formula, space group, system, functional, remark, result
"freestanding HfO2 membrane with (112) faces and 8 cation layers, derived from the tetragonal P42/nmc polymorph", -, "2 O removed from each face of the 36 Å² slab cell with 2 F added for each one, indexed using cell edges of 3.6, 3.6 and 5.2 Å", LDA on r²SCAN+rVV10 geometries, not checked against measurements; the bare film is only metastable; it may have no barrier to the lower form; only metastable, "energy change from the bare film (per O replaced by 2 F, taking up HF and giving off H2O, negative if favorable) -2.728 eV"
amorphous phase of In-Ga-Zn-O with 3:1:1 cation stoichiometry, -, "Ga atom (bonded to 4 O; 3.42 Å from the defect) at an O vacancy (charge +2; the missing O was bonded to 3 In; nearest metals In at 2.4 Å, In at 2.5 Å, In at 3.0 Å, Zn at 3.1 Å and In at 3.2 Å)", r2SCAN meta-GGA, such values missed their lab check; a learned potential made the glass, quadrupole coupling C_Q of ⁷¹Ga 19.4 MHz; field-gradient asymmetry η 0.20
monoclinic gallium oxide, -, "magnesium–carbon defect pair (Mg_{Ga}–C_{O}), charge 0, spin 1/2, on the O site with 3 Ga at a mean 1.91 Å and the Ga site with 6 O at a mean 2.00 Å, about C1 symmetry, nucleus: Mg with 5 O at 1.98 to 2.10 Å, part of the defect, 2.74 Å from the atom with the most spin", HSE06 hybrid DFT, the isotropic part lacks core polarization, isotropic ²⁵Mg hyperfine coupling a -3.51 MHz; axial ²⁵Mg hyperfine coupling b (A∥ = a + 2b) -0.69 MHz
gallium nitride, -, "vacancy–indium defect pair (V_{Ga}–In_{Ga}), total magnetic moment 3 μB for q = 0 and 2 μB for q = -1", DD-r²SCAN, the spin is unsure, transition level above valence band (0/-1) 1.65 eV; transition level below conduction band (0/-1) 2.04 eV
ordered GeSe0.25S0.75, P-1, "platinum interstitial defect (Pt_{i}), chemically ordered alloy, elemental reservoirs (Δμi = 0 for all species)", rev-vdW-DF2 with HSE06 band edges, a lower state may be missing; not checked against measurements, formation energy with Fermi level in mid gap 0.42 eV; most stable charge with Fermi level in mid gap 0.00 e
amorphous Ga-Zn mixed oxide with a molar Ga-to-Zn ratio of 5:1, -, "O atom (bonded to 2 Ga and 1 Zn; 1.75 Å from the defect) at interstitial H (charge -1; as a hydroxyl; nearest metals Ga at 2.3 Å, Ga at 2.6 Å, Ga at 2.7 Å, Zn at 3.0 Å and Ga at 3.2 Å)", r2SCAN meta-GGA, "not checked against measurements; a learned potential made the glass; metals trap two of the electrons; includes a lasting rearrangement of the glass; without the cell's charged background, about 0.2 eV higher per unit of positive charge; with the core hole its sign may differ", initial-state O 1s binding-energy shift (relative to its element's mean in the defect-free film) -0.69 eV; initial-state O 1s binding-energy shift (relative to the same atom without the defect) -0.42 eV
"hydroxylated monoclinic ZrO2(-111), with 4.5 bridging OH per nm²", -, "reaction O-H* + Zr(OtBu)4 → O-Zr(OtBu)3* + tBuOH (first ligand exchange), 1.33 nm² supercell", HSE06-D3(BJ)//r²SCAN+rVV10, "r2SCAN+rVV10 missed its lab check on barriers; the path ends above the lowest product, and the step's own rise may be far lower", "overall barrier (largest rise from any state to a later one, desorption included) 1.58 eV"
rhombohedral aluminum fluoride, -, rhenium at the aluminum position (Re_{Al}), r2SCAN meta-GGA, this charge state isn't settled, "distance from the Re atom to its nearest neighbour, F (charge +3) 1.83 Å; displacement of the Re atom from the lattice site (charge +3) 0.00 Å; distance from the Re atom to its nearest neighbour, F (charge +2) 1.89 Å; displacement of the Re atom from the lattice site (charge +2) 0.01 Å; distance from the Re atom to its nearest neighbour, F (charge +1) 1.95 Å; displacement of the Re atom from the lattice site (charge +1) 0.00 Å"
"As dangling bond (backed by one As, one Ga and one In) with added OH near the interface of Al2O3 on As-terminated In0.5Ga0.5As(001)", -, "in the In0.5Ga0.5As layer, 1.3 Å from its lower arsenic-terminated (001) boundary with Al2O3 (interface 2)", HISS, "one site in one model; the defect moves or rebonds away from this site; the site was built around H, so may be tight; a lower structure may be missing; the passivant also bonds to other atoms; not checked against measurements", binding energy (positive if bound) relative to a free OH radical (Fermi level at the VBM of In0.5Ga0.5As) 3.19 eV
siloxane-terminated α-quartz SiO2(0001), -, "band of the antisymmetric deformation of CH3 bonded to N (4 modes per cell) at the reacting site after the step SiMe3(NMe2) → SiMe3* + NMe2*, cell area 1.4 nm²", r²SCAN+rVV10, such values missed their lab check in r2SCAN+rVV10; the product may have lower forms, harmonic wavenumber (intensity-weighted mean) 1496 cm-1; harmonic wavenumber with D in place of H 1076 cm-1
clean Ru(0001), -, "band of the C-C stretch of CH3 bonded to C (mixed with the rock of CH3 bonded to C; skeletal bend at S bonded to C and three Ru; one mode per cell) at the reacting site after the step EtSH → SEt* + H* (EtSH dissociates at a bond to H), cell area 1.0 nm²", r²SCAN+rVV10, the product may have lower forms, share of the named motion in the band 61 %
Nb4N3, I4/mmm, "hydrogen interstitial defect (H_{i}), energetically preferred site, H with 6 neighboring Nb", r2SCAN meta-GGA, -, vibrational energy ħω of H in the fixed host (lowest of three modes) 84 meV; vibrational energy ħω of H in the fixed host (middle of three modes) 84 meV; vibrational energy ħω of H in the fixed host (highest of three modes) 137 meV
PH3* on Si-terminated Mo5Si3(110), -, -, rev-vdW-DF2, this method missed its lab check, adsorption energy (negative if bound) -1.40 eV
Al(N(CH3)2)Cl(ads) on Ni2Al3(10-11) (Al-terminated), -, -, rev-vdW-DF2, this method missed its lab check, "formation energy (against Al(s), CH4(g), NH3(g), HCl(g) and H2(g)) -1.32 eV"
CH3CH(CH3)NCHCHNC(CH2)CH3* → CH3C(CH2)NCHCHNC(CH3)CH3* + H* on the Al-terminated NiAl(100) surface, -, -, rev-vdW-DF2, not checked against measurements, reaction energy (each species adsorbed separately) -0.24 eV
HN(CH3)2* → N(CH3)2* + H* over the clean Al-terminated D023-ZrAl3(110) surface, -, -, harmonic transition-state theory on optB88-vdW//rev-vdW-DF2, the same calculation in rev-vdW-DF2 missed its lab check on barriers, "log10 of the forward rate constant in s⁻¹ (200 °C) 5.2; log10 of the forward rate constant in s⁻¹ (300 °C) 6.6; log10 of the forward rate constant in s⁻¹ (400 °C) 7.7; log10 of the backward rate constant in s⁻¹ (300 °C, per site at unit coverages) -0.2; log10 of the reaction probability per collision from the gas (300 °C) -0.2"